r2SCAN predicts that an O dangling bond (backed by one Si) near the interface of SiO2 on the polar faces of 4H-SiC (3.3 Å into the amorphous SiO2 from interface 1, the Si face, (0001), of 4H-SiC against SiO2, total charge 0, reaction: O-H + H′2 → O-H′ + HH′) (remark: one path at one site in one model; the same calculation in HSE06 missed its lab check) has an energy of the initial state relative to the neutral passivated site alone and H2 in the gas of 0.10 eV, an energy of the transition state relative to the neutral passivated site alone and H2 in the gas of 3.18 eV and an energy of the final state relative to the neutral passivated site alone and H2 in the gas of 0.06 eV.
HISS predicts that Si dangling bond back-bonded to two Si and one O near the HfO2/Si(001) interface (0.6 Å into the Si from interface 2, the lower (001) face of Si against HfO2, total charge 0, reaction: Si-H + H′2 → Si-H′ + HH′) (remark: one path at one site in one model; the reactants have a lower arrangement; the same calculation in HSE06 missed its lab check) has an energy of the initial state relative to the neutral passivated site alone and H2 in the gas of 0.49 eV.
HSE06 predicts that a Si dangling bond (backed by two N and one O) near the interface of Si4O5N2 on Si(001) (4.1 Å into the amorphous Si4O5N2 from interface 1, total charge 0, reaction: Si-H + H′2 → Si-H′ + HH′) (remark: one path at one site in one model; not checked against measurements) has an energy of the initial state relative to the neutral passivated site alone and H2 in the gas of 0.13 eV, an energy of the transition state relative to the neutral passivated site alone and H2 in the gas of 2.04 eV and an energy of the final state relative to the neutral passivated site alone and H2 in the gas of -0.97 eV.
RPBE predicts that a near-interface Si dangling bond with three Si back-bonds at Si2N2O/Si(001) (1.0 Å into the Si from interface 2, total charge 0, reaction: Si-H + H′2 → Si-H′ + HH′) (remark: one path at one site in one model; the same calculation in HSE06 missed its lab check) has an energy of the initial state relative to the neutral passivated site alone and H2 in the gas of 1.09 eV, an energy of the transition state relative to the neutral passivated site alone and H2 in the gas of 2.80 eV and an energy of the final state relative to the neutral passivated site alone and H2 in the gas of 1.09 eV.
r2SCAN predicts that an N dangling bond (backed by two Si) near the interface of Si3N4 on the polar faces of GaN (2.7 Å into the amorphous Si3N4 from interface 1, the Ga face, (0001), of GaN against Si3N4, total charge 0, reaction: N-H + H′2 → N-H′ + HH′) (remark: one path at one site in one model; the bonds that change differ from those named; not checked against measurements) has an energy of the initial state relative to the neutral passivated site alone and H2 in the gas of 1.91 eV and an energy of the final state relative to the neutral passivated site alone and H2 in the gas of 0.82 eV.